C2/m Sc2Si2O7(110) on I-42d AgGaSe2(101) was studied in r²SCAN+rVV10 with HSE06 band edges, where its valence offset (film less substrate) equals -2.98 eV and its conduction offset (film less substrate) equals 2.02 eV.

a C2/m Ga$_{2}$O$_{3}$(100)/F$\bar{4}$3m BeTe(110) junction was studied in r²SCAN+rVV10, where its work of separation equals 0.294 J/m², its shortest distance across equals 1.62 Å and its interface dipole equals -0.551 eV.

rutile-structured SiO$_{2}$(100) with an Au(111) overlayer was studied in r²SCAN+rVV10 with HSE06 band edges, where its electron barrier equals 2.90 eV. Experimentally, Au on SiO2 (amorphous) has a Schottky barrier for electrons of 4.1 eV (film, zero oxide field, internal photoemission).

K0.5Na0.5Ta0.25Nb0.75O3/LaAl0.5Sc0.5O3 on BaTiO3(001) was studied in a dielectric-dependent hybrid with spin–orbit coupling (remark: this method failed a lab check: barrier for electrons), where its electron barrier from the first layer into the second equals 3.05 eV.

Within r2SCAN meta-GGA, AgCuAl$_{2}$Te$_{4}$ (No. 82) is found to have a bulk modulus of 52 GPa.

Within r2SCAN meta-GGA, CdBeS$_{2}$ (No. 33) is found to have a net magnetic moment of 0.00 μB/atom.

a P4$_{2}$/mnm TaO$_{2}$(110)/C2/c LaNbO$_{4}$(010) junction was studied in r²SCAN+rVV10, where its shortest distance across equals 1.93 Å and its interface dipole equals 0.335 eV.

a Fm$\bar{3}$m Ag(110)/R$\bar{3}$m NaHF$_{2}$(01$\bar{1}$2) junction was studied in r²SCAN+rVV10 (remark: this method failed a lab check: work of separation), where its work of separation equals 0.313 J/m².

Within a dielectric-dependent hybrid with spin–orbit coupling, the β-Ga$_{2}$O$_{3}$/β-Al$_{0.75}$In$_{0.25}$GaO$_{3}$ heterojunction on a ($\bar{2}$01) β-Al$_{0.25}$Ga$_{1.75}$O$_{3}$ substrate (remark: this method failed a lab check: barrier for holes) is found to have a hole barrier from the first layer into the second of -0.0661 eV.

the Fm$\bar{3}$m BaSe(100)/P3$_{2}$21 SiO$_{2}$(10$\bar{1}$1) heterojunction, fit 2 was studied in r²SCAN+rVV10 with HSE06 band edges, where its valence offset (film less substrate) equals 2.90 eV and its conduction offset (film less substrate) equals -2.29 eV.

Within r²SCAN+rVV10, a Pm$\bar{3}$m Pd$_{3}$Sn(100)/Fm$\bar{3}$m Cu(111) junction, fit 3 is found to have a work of separation of 3.38 J/m², a shortest distance across of 2.41 Å and a contact potential of 0.0886 eV.

Within r²SCAN+rVV10 with HSE06 band edges, the I4/mcm SrS$_{2}$(001)/P6$_{3}$mc CdS(10$\bar{1}$0) heterojunction is found to have a valence offset (film less substrate) of 0.671 eV and a conduction offset (film less substrate) of 0.855 eV.

Within r²SCAN+rVV10 with HSE06 band edges, P-3m1 SrMg2N2(0001) on F-43m BeTe(110) is found to have a valence offset (film less substrate) of 1.31 eV and a conduction offset (film less substrate) of 1.87 eV.

Within r²SCAN+rVV10 with HSE06 band edges, the R$\bar{3}$m RbHoSe$_{2}$(0001)/Pnma MgB$_{4}$(100) heterojunction, fit 2 (remark: 4f levels left out) is found to have a valence offset (film less substrate) of -1.30 eV and a conduction offset (film less substrate) of 0.593 eV.

the C2/c Y$_{2}$MoO$_{6}$(100)/I4/mmm Ca$_{4}$Sb$_{2}$O(001) heterojunction was studied in r²SCAN+rVV10 with HSE06 band edges, where its valence offset (film less substrate) equals -2.82 eV and its conduction offset (film less substrate) equals -0.848 eV.

Within r²SCAN+rVV10, SrNi$_{2}$As$_{2}$ (No. 139) is found to have a bulk modulus of 62 GPa.

a P6$_{3}$/mmc Ti$_{3}$SiC$_{2}$(0001)/P6$_{3}$/mmc Ti$_{3}$AlC$_{2}$(0001) junction was studied in r²SCAN+rVV10, where its work of separation equals 6.40 J/m², its shortest distance across equals 2.69 Å and its contact potential equals 0.781 eV.

Within r2SCAN meta-GGA, NiGe/CdZnTe$_{2}$(110) is found to have an interface energy of 1.11 J/m².

Within r²SCAN+rVV10, a P6$_{3}$mc CdS(11$\bar{2}$0)/R$\bar{3}$m RbLuO$_{2}$(10$\bar{1}$4) junction is found to have a work of separation of 0.627 J/m², a shortest distance across of 2.20 Å and an interface dipole of 1.60 eV.

Within r²SCAN+rVV10, R-3m Bi(01-12) on P213 RuSi(100) is found to have a shortest distance across of 2.79 Å and an interface dipole of -0.536 eV.

Within r²SCAN+rVV10 with HSE06 band edges, R-3m NaInSe2(10-14) on P4/nmm SrHCl(001) is found to have a valence offset (film less substrate) of 1.17 eV and a conduction offset (film less substrate) of -2.09 eV.

Fm-3m Au(110) on F-43m NbFeSb(110) was studied in r²SCAN+rVV10, where its shortest distance across equals 2.56 Å and its interface dipole equals 0.823 eV.

the P6$_{3}$/mmc Ta$_{2}$GaC(0001)/Fm$\bar{3}$m BaTe(100) interface was studied in r²SCAN+rVV10 with HSE06 band edges (remark: this method failed a lab check: a barrier's change between two metals on one substrate), where its electron barrier equals 0.0291 eV and its hole barrier equals 2.01 eV.

Within r²SCAN+rVV10, a Fm$\bar{3}$m YSb(100)/Pm$\bar{3}$n Cr$_{3}$Si(110) junction, fit 4 is found to have a work of separation of 2.41 J/m², a shortest distance across of 2.54 Å and a contact potential of -0.121 eV.